DFT results

1. HfZr3Ti3Ga (P3m1): SCAN DOS within ~0.4 eV of EF 1.009 states/eV per atom
2. TaTi3V6W2 (R3m): PBEsol DOS within ~0.4 eV of EF 1.507 states/eV per atom
3. ordered Nb0.75Ta0.25O2 (Pmmm): LDA DOS within ~0.4 eV of EF 0.452 states/eV per atom
4. Sc6Zn5In (Cmmm), same cell size and shape as Sc6Zn5Al: N12 DOS within ~0.4 eV of EF 0.803 states/eV per atom